Computed values

According to Tersoff (force field), wurtzite Si0.5Ge0.5 has an elastic stiffness constant C44 of 51.33 GPa, a ν_H of 0.230, a Vickers hardness (empirical model) of 8.599 GPa, a longitudinal wave velocity of the polycrystalline aggregate of 6.425 km s⁻¹, an aggregate shear-wave velocity V_S of 3.806 km s⁻¹ and a Θ_D (elastic) of 453.0 K.
According to DFT (PBE), rock-salt vanadium(IV) carbide [Fm-3m] has an elastic stiffness constant C44 of 193.8 GPa, a ν_H of 0.214, a longitudinal wave velocity of the polycrystalline aggregate of 10.11 km s⁻¹, an aggregate shear-wave velocity V_S of 6.096 km s⁻¹ and a Θ_D (elastic) of 966.2 K. In experiments on it, the Poisson's ratio is 0.22 (298 K).
According to DFT (PBEsol), AlMg3 [Pm-3m] has an elastic stiffness constant C44 of 28.21 GPa, a ν_H of 0.275, a longitudinal wave velocity of the polycrystalline aggregate of 6.287 km s⁻¹, an aggregate shear-wave velocity V_S of 3.501 km s⁻¹ and a Θ_D (elastic) of 423.2 K.
At the SevenNet-l3i5 (machine-learned potential) level, Ga2CO [R3m] shows an elastic stiffness constant C44 of 53.00 GPa.
According to PET-OMat-S+D3(BJ) (machine-learned potential), Mg2AsI [R3m] has an elastic stiffness constant C44 of 5.18 GPa, a ν_H of 0.336, a longitudinal wave velocity of the polycrystalline aggregate of 3.346 km s⁻¹, an aggregate shear-wave velocity V_S of 1.663 km s⁻¹ and a Θ_D (elastic) of 177.8 K.
At the DFT (PBE) level, omega-columbium [P6/mmm] shows an elastic stiffness constant C44 of -1.75 GPa.
According to SevenNet-l3i5 (machine-learned potential), FeHgBa2S4 [P4/mmm] has an elastic stiffness constant C44 of 5.65 GPa.
At the SevenNet-l3i5 (machine-learned potential) level, ScIn2GaO6 [R3] shows an elastic stiffness constant C44 of 63.18 GPa, a ν_H of 0.327, a longitudinal wave velocity of the polycrystalline aggregate of 6.486 km s⁻¹, an aggregate shear-wave velocity V_S of 3.285 km s⁻¹ and a Θ_D (elastic) of 477.5 K.